{"compound": "La₂Cu", "space_group": "I4/mcm, no. 140", "method": "WC", "theoretical energy gap [eV]": 0.00}
{"compound": "Sc₃CoCu₂", "space_group": "P2/m, no. 10", "method": "LDA", "total magnetic moment per atom [μB/atom]": 0.00}
{"compound": "ScPtIn", "space_group": "P-62m, no. 189", "method": "HSE06", "average volume per atom [A^3/atom]": 19.4}
{"compound": "TiGeSi", "space_group": "Cmmm", "method": "rev-vdW-DF2", "average volume per atom [A^3/atom]": 15.5}
{"compound": "TiTaNi₂Al₄", "space_group": "Pmm2, no. 25", "method": "LDA", "remark": "doubtful: it includes the strain energy of another functional's geometry", "E_f [eV per atom]": -0.32}
{"compound": "SrPtP", "space_group": "P6₃/mmc, no. 194", "method": "vdW-DF3-opt2", "density of electronic states g(E) within roughly 0.2 eV on either side of the Fermi level [states/eV per atom]": 0.574}
{"compound": "YClBr₂", "space_group": "C2/m, no. 12", "system": "biaxial ε_∥ = +0.75%, (001) plane", "method": "HSE06+D3", "remark": "without LO-TO splitting", "highest phonon wavenumber at q = 0 (without LO–TO splitting) [1/cm]": 259}
{"compound": "Rb₂Li₂ThO₄", "space_group": "C2/m, no. 12", "method": "r2SCAN", "E_f [eV per atom]": -2.48}
{"compound": "Rh₃Sn", "space_group": "Pm-3m, no. 221", "method": "MACE-MPA-0 (machine-learned potential)", "lowest zone-centre optic mode frequency (negative when imaginary) [1/cm]": 94.72}
{"compound": "lutetium niobate", "space_group": "Cmc2₁, no. 36", "method": "DD-r2SCANH", "theoretical minimum direct band gap [eV]": 5.437}
{"compound": "TlCdInI₃Br₃", "space_group": "P1, no. 1", "method": "MACE-MPA-0 (machine-learned potential)", "average volume per atom [A^3/atom]": 40.5}
{"compound": "Hf4Ru", "space_group": "I4/m", "method": "r2SCAN", "density of electronic states g(E) within roughly 0.2 eV on either side of the Fermi level [states/eV per atom]": 1.045}
{"compound": "Ta₅MoN₆", "space_group": "P-62m, no. 189", "method": "PET-OMat-S (machine-learned potential)", "bulk elastic modulus [GPa]": 345}
{"compound": "Pb₄HgS₂Se₃", "space_group": "R3m, no. 160", "method": "PET-OMAD-S (machine-learned potential)", "average volume per atom [A^3/atom]": 34.1}
{"compound": "Ta₂Ni₃Rh", "space_group": "R-3m, no. 166", "method": "r2SCAN+rVV10", "average volume per atom [A^3/atom]": 13.2}
{"compound": "Be₂HgZnSe₄", "space_group": "Cm, no. 8", "method": "r2SCAN", "cell length a [angstrom]": 13.15, "b [angstrom]": 3.892, "c-axis lattice parameter [angstrom]": 6.785, "mass per unit volume [g/cm3]": 5.821, "mean nearest-neighbor separation [angstrom]": 2.311, "conventional unit cell angle β [degrees]": 99.72}